DFT results

crystal, system, functional, largest ∠C–W–O [°]
gaseous W(O)Et4⁻, "doublet, anion of: tetraethyloxotungsten", ωB97X-D3(BJ), 114